First-principles data

Compound; Space group; Theory; Result
Sr₂CoFeO₆; I4/mmm, #139; r2SCAN+U; "states at the Fermi level per eV per atom of its element (Sr 4d) 0.003; states at the Fermi level per eV per atom of its element (Co 3d) 0.091; states at the Fermi level per eV per atom of its element (Fe 3d) 0.099; states at the Fermi level per eV per atom of its element (O 2p) 0.15"
RhIrB; Fdd2; r²SCAN; "states at the Fermi level per eV per atom of its element (Rh 4d) 1.59; states at the Fermi level per eV per atom of its element (Ir 5d) 0.83; states at the Fermi level per eV per atom of its element (B 2p) 0.11"
ScHf₃Al₈; P3m1, #156; r²SCAN; "states at the Fermi level per eV per atom of its element (Sc 3d) 0.82; states at the Fermi level per eV per atom of its element (Hf 5d) 0.95; states at the Fermi level per eV per atom of its element (Al 3p) 0.090"
ZrFe₄Ge₂; Pnnm, #58; r²SCAN; "states at the Fermi level per eV per atom of its element (Zr 4d) 0.59; states at the Fermi level per eV per atom of its element (Fe 3d) 0.43; states at the Fermi level per eV per atom of its element (Ge 4s) 0.015; states at the Fermi level per eV per atom of its element (Ge 4p) 0.22"